Calculated properties

Within HSE06 on r2SCAN geometries, an O atom (bonded to 3 In; 3.10 Å from the defect) at an O vacancy holding one H (charge -1; as H on metal; the missing O was bonded to 1 In and 2 Ga; nearest metals Ga at 1.6 Å, In at 1.6 Å, Ga at 2.2 Å, In at 3.1 Å and Ga at 3.6 Å) in InGaZnO4 (amorphous, quench rate = 3 K/ps) (remark: such values missed their lab check; a learned potential made the glass; metals trap two of the electrons, and in HSE06 such forms are almost never as stable as charge +1) is found to have an oxygen-17 quadrupolar coupling C_Q of 5.12 MHz.